Calculated properties

r2SCAN+rVV10 gives the (10-11) K<sub>3</sub>I<sub>2</sub>Br surface (P-3m1) a specific surface energy of 0.25 J/m². r2SCAN+rVV10 gives the (10-14) Sc<sub>2</sub>SbTe surface (R-3m) a specific surface energy of 0.65 J/m². r2SCAN predicts that the (102) surface of Mg7ZnGa16Si8As32 (I-42m) has a specific surface energy of 0.91 J/m². r2SCAN+rVV10 gives the (001) surface of RuCd3In8Sn4As16 (I-4m2) a specific surface energy of 0.87 J/m².